Computed values

As measured, CsH (Fm-3m) has a band gap of 4.4 eV (at zero pressure). At the HSE level, rock-salt CsH (Fm-3m) shows a computed direct band gap of 3.22 eV.
According to GGA-PBE, Na2FeO4 (Fd-3m) has a largest atomic magnetic moment of 1.09 μB, a saturation magnetic polarisation Js of 0.00 T and a min(E_non-FM) − EFM of -60 meV per magnetic atom.